DFT results

Calculations on orthorhombic AlB3N4 in Imm2 (at a pressure of 1.5 GPa) with PBE+D3(BJ) yield an effective mass of electrons of 0.73 mₑ.
With PBE+D4, we obtain for trigonal ordered Mg0.25Zn0.75O in P3m1 an effective mass of electrons of 0.20 mₑ.
With PBEsol, we obtain for trigonal Al3P2As in P3m1 an effective mass of electrons of 0.32 mₑ.
With LDA, we obtain for tetragonal YNbO4 in P-4m2 (at a pressure of 12 GPa) (remark: doubtful) an effective mass of electrons of 0.52 mₑ.
Calculations on rhombohedral GaAlO3 in R3 (+1% biaxial strain parallel to (0001)) with PBE+D3 yield an effective mass of electrons of 0.32 mₑ.
With PBEsol, we obtain for cubic perovskite PbSnO3 (uniaxial [001] strain of +2%, laterally clamped) an effective mass of electrons of 0.23 mₑ.
With PBEsol, we obtain for trigonal Al6PAs5 in P3m1 an effective mass of electrons of 0.32 mₑ.
With GLLB-SC, we obtain for monoclinic ordered GeS0.125Se0.875 in Cm (-0.75% [010] uniaxial strain) an effective mass of electrons of 0.26 mₑ.
With r2SCAN, we obtain for orthorhombic KScSn2O6 in Amm2 an effective mass of electrons of 0.26 mₑ.
Calculations on rhombohedral ordered In0.8Al0.2N in R3m with r2SCAN yield an effective mass of electrons of 0.05 mₑ.
Calculations on In2GaAlO6 in R3 with PBEsol yield an effective mass of electrons of 0.22 mₑ.
Calculations on trigonal Sn2PbSeTe2 in P3m1 with r2SCAN (remark: doubtful) yield an effective mass of electrons of 0.17 mₑ.
Calculations on monoclinic ordered WS1.75Se0.25 in Pm (+1% [010] uniaxial strain) with GFN1-xTB (tight binding) yield an effective mass of electrons of 0.62 mₑ.
Calculations on Al4P3N in P-43m with r2SCAN yield an effective mass of electrons of 0.27 mₑ.
With PBE, we obtain for rhombohedral SrMgS2 in R-3m an effective mass of electrons of 0.45 mₑ.
Calculations on antifluorite Li2S with PBE yield an effective mass of electrons of 0.41 mₑ.
Calculations on rhombohedral FeF3 in R-3c with PBEsol (remark: doubtful) yield an effective mass of electrons of 5.15 mₑ.
With LDA, we obtain for monoclinic Sc6Se2Te7 in C2/m (remark: doubtful) an effective mass of electrons of 0.54 mₑ.
Calculations on tetragonal ordered Ge0.5Si0.5O2 in I-4 (-1.2% biaxial strain parallel to (110)) with r2SCAN yield an effective mass of electrons of 0.53 mₑ.
With LDA, we obtain for monoclinic ZrGeSi2O8 in P2/m (+1% biaxial strain parallel to (100)) an effective mass of electrons of 0.64 mₑ.
With PBEsol, we obtain for orthorhombic ordered Ge0.0625Si0.9375 in Amm2 (+1.5% biaxial strain parallel to (010)) (remark: doubtful) an effective mass of electrons of 0.45 mₑ.
Calculations on trigonal Ga2AlBN4 in P3m1 with PBEsol yield an effective mass of electrons of 0.29 mₑ.
With TPSS, we obtain for brownmillerite-type Sr2In2O5 an effective mass of electrons of 0.30 mₑ.
Calculations on monoclinic ZnGeN2 in P21/c (+2% [100] uniaxial strain) with LDA yield an effective mass of electrons of 0.21 mₑ.